Calculated properties

At the linear response in r²SCAN level, Nb<sub>4</sub>SiC<sub>3</sub> MAX phase shows an electron-phonon coupling constant λ of 0.83.